Simulation summary

amorphous Ta2O5 with 4.7 OH per nm², reaction O-H* + Hf(OiPr)4 → O-Hf(OiPr)3* + iPrOH (Hf(OiPr)4 = tetraisopropoxohafnium), 1.27 nm² cell, gas at 10 Pa
functional: transition-state theory on r²SCAN+rVV10
remark: this method missed its lab check on sticking probabilities; an upper limit; no saddle was found; one patch of a glass that a learned potential made; the path is probably at a poor site; the slab has a lower form
log10 of the reaction probability per collision (250 °C): 0.0

aqueous equilibrium [Ru(H2O)6]³⁺ + C2H4O7P2⁴⁻ ⇌ [Ru(C2H5O7P2)(OH)(H2O)3]⁻ + 2 H2O, ligand, in any protonation state: 1-hydroxyethane-1,1-diphosphonate
functional: ωB97M-V/SMD//B3LYP-D4 with 12 explicit outer waters
remark: this method missed its lab check; the method's mean absolute error on like measurements is 1.8 log units
log10 of the binding constant at 25 °C: 22.9
standard Gibbs energy of reaction at 25 °C: -130.6 kJ/mol

gaseous MoF5(NCO)⁺, doublet, cation of: pentafluoro(isocyanato)molybdenum
functional: ωB97X-D3(BJ)
Hirshfeld spin population on the isocyanato ligand: 0.97

amorphous indium gallium zinc oxide with an atomic ratio of In:Ga:Zn = 2:1:1, O atom (neighbours Ga at 1.86 Å (which has 5 O), Ga at 1.93 Å (5 O), In at 2.16 Å (4 O); 3.34 Å from the defect) at an O vacancy (charge +1; the missing O was bonded to 2 In and 1 Ga; nearest metals In at 1.9 Å, Ga at 2.2 Å, In at 2.2 Å, Zn at 3.8 Å and In at 3.9 Å)
functional: LAK on r²SCAN geometries
remark: not checked against measurements; a learned potential made the glass; this form is never the stable one in HSE06
isotropic ¹⁷O hyperfine coupling: -22.6 MHz
principal ¹⁷O hyperfine value (smallest in size): -13.7 MHz
principal ¹⁷O hyperfine value (middle in size): -13.9 MHz
principal ¹⁷O hyperfine value (largest in size): -40.2 MHz

SiH4 on the (0001) face of low-quartz SiO2 bearing 9.7 geminal silanol groups per nm², intact molecule, surface coverage 0.70 nm^-2
functional: RPA@PBEsol//r²SCAN+rVV10
remark: not checked against measurements
adsorption energy (negative if bound): -0.13 eV

excess chlorine atom in a-Ru50Ta50, averaged over the simulated samples, no tunneling contribution
functional: r²SCAN + harmonic transition-state theory
remark: not checked against measurements; a site's energy may be too low, if the glass itself settled; an unconverged hop may be higher; for H in metallic glasses such barriers are mostly above the measured ones; a learned potential made the glass; may be off by several orders of magnitude
log10 of the diffusivity in m²/s (25 °C): -44.2
log10 of the diffusivity in m²/s (100 °C): -36.7
log10 of the diffusivity in m²/s (400 °C): -23.4

gas-phase dissociation IrH(chd)⁻ → IrH⁻ + chd, chd: 1,3-cyclohexadiene
functional: ωB97M-V//ωB97X-D3(BJ)
remark: not checked against measurements
dissociation energy at 0 K: 2.34 eV

NH2/NH-terminated β-Si3N4(0001) with 6.0 NH2 nm⁻² and 6.0 NH nm⁻², surface N atom (bonded to 2 H, and to Si of the adsorbate; accepting an H bond from N, donating an H bond to N; 0.9 Å above the adsorbate-free surface's top heavy atom) beside reacted SiCl2 (turned into Cl2H2NSi (with NH2 from the slab, on Si)), coverage = 0.67/nm2
functional: r²SCAN on r²SCAN+rVV10 geometries
remark: other products may be lower
Bader charge of N (ground state): -1.65 e
Bader charge of N (with the core hole, counting its charge): -1.46 e

gas-phase dissociative ionization e⁻ + GeF4(NCMe) → GeF4 + MeCN⁺ + 2 e⁻, NCMe: acetonitrile
functional: B2GP-PLYP-D3(BJ)//ωB97X-D3(BJ)
remark: not checked against measurements
thermochemical threshold energy at 0 K: 12.38 eV

AlN (wurtzite), Sc content 33.3% of all cation sites, adjacent basal planes filled in turn by Sc, relaxed lattice, Al32Sc16N48 simulation cell
functional: GGA-PBEsol
remark: the same calculation in r2SCAN+rVV10 missed its lab check
optical permittivity perpendicular to c: 5.51
optical permittivity along c: 5.56

gaseous Ru(CO)(NH3)⁺, quartet, cation of: ammine(carbonyl)ruthenium
functional: ωB97X-D3(BJ)
remark: a ground state's spin is unsure
Ru-C distance: 1.957 Å
Ru-N distance: 2.199 Å
C-Ru-N angle: 180 degrees

InGaZnO4 (amorphous, low density, 4.75 g/cm³), In atom (neighbours O at 2.10, 2.11, 2.15, 2.17 and 2.29 Å; nearest metal Zn at 3.02 Å; 2.97 Å from the defect) at interstitial H (charge +1; as a hydroxyl; nearest metals Ga at 2.5 Å, In at 2.8 Å, In at 2.9 Å, In at 3.0 Å and In at 3.0 Å)
functional: r²SCAN
remark: such values missed their lab check, which had only other elements; a learned potential made the glass; includes a lasting rearrangement of the glass
quadrupole coupling C_Q of ¹¹⁵In: 289 MHz
field-gradient asymmetry η: 0.36

molybdenum monophosphide (MoP) [P-6m2, No. 187], Al diffusion via vacancies, replacing molybdenum, with a molybdenum-site vacancy as its partner
functional: r²SCAN
remark: this method missed its lab check; a structure wasn't relaxed in its final electronic state; a saddle isn't fully relaxed
activation energy of diffusion at a fixed vacancy concentration: 3.65 eV

hydroxylated monoclinic HfO2(-111), with 2.3 terminal OH and 2.3 bridging OH per nm², surface O atom (bonded to 2 Hf, and to C of the adsorbate; 0.8 Å below the adsorbate-free surface's top heavy atom) beside intact adsorbed CF3COOH, coverage 0.76 per nm²
functional: r²SCAN ΔSCF on r²SCAN+rVV10 geometries
remark: its lab check passed, but had no case like this; at best metastable, as a reacted form is lower; a bond of the surface opens
core-level O 1s binding energy (from the vacuum level of the adsorbate-free surface, calibrated to one measured line): 536.79 eV
core-level O 1s binding-energy shift (relative to the substrate's own line): 1.59 eV
initial-state part of the O 1s shift (relative to the substrate's own line): 0.97 eV
final-state (screening) part of the O 1s shift (relative to the substrate's own line): 0.62 eV

electron-induced dipolar dissociation of gaseous SnBr3I into I⁻ and SnBr3⁺
functional: CCSD(T)//ωB97X-D3(BJ)
remark: not checked against measurements
thermochemical threshold energy at 0 K: 7.63 eV

amorphous Al2O3 with 7.2×10¹⁴ OH/cm², dicarbonyl(methylcyclopentadienyl)(nitrosyl)molybdenum adsorbed on a full inhibitor layer of aniline (bound by aniline + OH* → C6H6N* + H2O; 4.5 per nm²), less one molecule per cell,, supercell area 1.11 nm², p_gas = 10 Pa
functional: transition-state theory on ωB97M-V//r²SCAN+rVV10
remark: not checked against measurements; one patch of a glass that a learned potential made; the slab has a lower form; with estimated vibrations
log10 of the equilibrium fractional coverage by the intact molecule, ignoring reactions (250 °C): -7.9

SiI4(a) → SiI3(a) + I(a) on the Si-terminated (111) face of NiSi2
functional: r²SCAN+rVV10//rev-vdW-DF2
remark: not checked against measurements; an adsorbate has partly split
reaction energy (each species adsorbed separately): -1.51 eV

decomposition of the AlI adsorbate to Al and I adatoms on copper (111)
functional: harmonic transition-state theory on r²SCAN+rVV10//rev-vdW-DF2
remark: the same calculation in rev-vdW-DF2 missed its lab check on barriers; an earlier saddle may be higher
log10 of the forward rate constant in s⁻¹ (200 °C): 10.0
log10 of the forward rate constant in s⁻¹ (300 °C): 10.5
log10 of the forward rate constant in s⁻¹ (400 °C): 10.8
log10 of the backward rate constant in s⁻¹ (300 °C, per site at unit coverages): 11.6
log10 of the reaction probability per collision from the gas (300 °C): 0.0

the reaction Mo(CH2CHCH2)2* + H* → Mo(CH2CHCH2)* + CH3CHCH2* on Mo(110)
functional: r²SCAN+rVV10//rev-vdW-DF2
remark: this method puts whole depositions too far uphill
reaction energy (each species adsorbed separately): 1.13 eV

methylated silica glass (SiCOH) with equal numbers of methyl groups and Si atoms (simulation cell Si22C22O33H66), one triplet O2 molecule, static geometry at the minimum-energy site of one simulation cell, centre 2.45 Å from the closest atom of the guest-free glass, closest contact O···H = 2.72 Å
functional: r²SCAN+rVV10
remark: the glass is a bond-switching model; the search can miss sites where the gas takes an electron or reacts
harmonic wavenumber of the guest with the glass held still (highest mode): 1640 cm-1
harmonic wavenumber of the guest with the glass held still (2nd highest mode): 100 cm-1
harmonic wavenumber of the guest with the glass held still (3rd highest mode): 80 cm-1
harmonic wavenumber of the guest with the glass held still (4th highest mode): 70 cm-1
harmonic wavenumber of the guest with the glass held still (5th highest mode): 60 cm-1
harmonic wavenumber of the guest with the glass held still (6th highest mode): 50 cm-1

amorphous indium gallium zinc oxide with an atomic ratio of In:Ga:Zn = 1:3:2, Zn atom (neighbours O at 1.87, 1.97, 1.99 and 2.00 Å; nearest metal Zn at 3.08 Å; 2.41 Å from the defect) at interstitial H (charge +1; as a hydroxyl; nearest metals Zn at 2.4 Å, In at 2.4 Å, Zn at 2.5 Å, Zn at 2.7 Å and Zn at 2.7 Å)
functional: LAK on r²SCAN geometries
remark: such values missed their lab check; a learned potential made the glass
quadrupole coupling C_Q of ⁶⁷Zn: 32.8 MHz
field-gradient asymmetry η: 0.38

gas-phase reaction Ga(nBu)Cl2 → GaHCl2 + C4H8, C4H8: 1-butene
functional: ωB97M-V//PBE0-D3(BJ)
remark: not checked against measurements
reaction enthalpy at 298 K: 120.9 kJ/mol
Gibbs energy of reaction at 298 K and 1 bar: 71 kJ/mol
Gibbs energy of reaction at 500 K and 1 bar: 34 kJ/mol
Gibbs energy of reaction at 700 K and 1 bar: -3 kJ/mol

clean Cu2O(111) slab, ligand transfer O* + SOCl2 → O-SOCl* + Cl*, which hands Cl to a top Cu atom (originally bonded to 1 O), 1.24 nm^2 surface supercell
functional: RPBE//r²SCAN+rVV10
remark: not checked against measurements; a higher saddle may lie on the way; a lower path may exist; the path was followed in a higher electronic state; the saddle covers only a later part of the step; the saddle may be that of another motion
transition-state energy (relative to the separated reactants): -0.51 eV

reaction HfCl4(g) + Si2H6(g) → Hf(SiH3)Cl3(g) + SiH3Cl(g)
functional: ωB97X-D3(BJ)
activation entropy at 298 K and 1 bar (from separated reactants, singlet path): -164.3 J/(mol K)
zero-point contribution to the activation enthalpy (from separated reactants, singlet path): 6.7 kJ/mol